First-principles data

Ca4Cd2As2Se3 [P-3m1]; hybrid DFT (HSE06); calculated min. direct gap 2.09 eV
LaCuTe₂ [R3̄m, No. 166]; hybrid DFT (HSE06); calculated min. direct gap 2.75 eV; calculated band gap with SOC 1.86 eV
BTe [C2/m, No. 12]; HSE06+D3; calculated min. direct gap 2.06 eV; calculated band gap with SOC 1.79 eV; ρ_calc 5.83 g/cm³; ΔE vs. competing phases 104 meV per atom
La₂OTe₂ [Pnma, No. 62]; DFT (r2SCAN); calculated min. direct gap 1.48 eV
Li₃Mg₃SbAs₂ [Imm2, No. 44]; hybrid DFT (HSE06); calculated min. direct gap 1.71 eV; calculated band gap with SOC 1.55 eV
BeGa2GeAs4 [I-42m]; hybrid DFT (HSE06); calculated min. direct gap 1.66 eV; calculated band gap with SOC 1.23 eV; ρ_calc 5.08 g/cm³; ΔE vs. competing phases 13 meV per atom
CsNbWO₅F₂ [P2₁, No. 4]; hybrid DFT (HSE06); calculated min. direct gap 3.58 eV
Mg6Se5S [C2/m]; hybrid DFT (HSE06); calculated min. direct gap 2.88 eV; calculated band gap with SOC 2.65 eV; ρ_calc 3.98 g/cm³; ΔE vs. competing phases 20 meV per atom
TiV₄O₁₂ [R3̄, No. 148]; hybrid DFT (HSE06); calculated min. direct gap 3.12 eV
Cs₃Li₂CuTe₃ [Cmme, No. 67]; hybrid DFT (HSE06); calculated min. direct gap 2.40 eV; calculated band gap with SOC 2.11 eV
NdPaO4 [I41/amd]; hybrid DFT (HSE06) (remark: 4f levels left out); calculated min. direct gap 4.60 eV
Cs₃CaMgZnAs₃ [Aem2, No. 39]; HSE06+D3; calculated min. direct gap 1.84 eV; calculated band gap with SOC 1.68 eV; ρ_calc 4.69 g/cm³; ΔE vs. competing phases 16 meV per atom
CsMgAlS₃ [C222₁, No. 20]; hybrid DFT (HSE06); calculated min. direct gap 4.49 eV
Zn₃MoN₄ [Pmn2₁, No. 31]; hybrid DFT (HSE06); calculated min. direct gap 3.55 eV; calculated band gap with SOC 3.28 eV
ordered Ba₀.₅Sr₀.₅O [P4/mmm, No. 123]; hybrid DFT (HSE06); calculated min. direct gap 3.59 eV; calculated band gap with SOC 3.45 eV; ρ_calc 5.54 g/cm³; ΔE vs. competing phases 49 meV per atom
LaYI₃Br₃ [R3, No. 146]; hybrid DFT (HSE06); calculated min. direct gap 4.56 eV; ρ_calc 3.64 g/cm³; ΔE vs. competing phases 18 meV per atom
SrVSi2O6 [C2/c]; hybrid DFT (HSE06); calculated min. direct gap 3.46 eV
InAlSe₃ [P6₁, No. 169]; HSE06+D3; calculated min. direct gap 2.80 eV; calculated band gap with SOC 2.59 eV; ρ_calc 4.96 g/cm³; ΔE vs. competing phases -3 meV per atom
CsDySe₂ [R3̄m, No. 166]; hybrid DFT (HSE06) (remark: 4f levels left out); calculated min. direct gap 3.37 eV; calculated band gap with SOC 2.40 eV
CsSi (cesium monosilicide) [I4₁/acd, No. 142]; hybrid DFT (HSE06); calculated min. direct gap 1.71 eV; calculated band gap with SOC 1.71 eV
Y2HfS5 [Pnma]; hybrid DFT (HSE06); calculated min. direct gap 2.03 eV; calculated band gap with SOC 2.00 eV
Li4ZnGe2Te3S4 [Cc]; hybrid DFT (HSE06); calculated min. direct gap 2.71 eV; calculated band gap with SOC 2.48 eV
LiCd₂Zn₂AlS₆ [P1, No. 1]; hybrid DFT (HSE06); calculated min. direct gap 3.42 eV
Zr₃GeO₈ [I4̄2m, No. 121]; hybrid DFT (HSE06); calculated min. direct gap 5.92 eV; calculated band gap with SOC 5.72 eV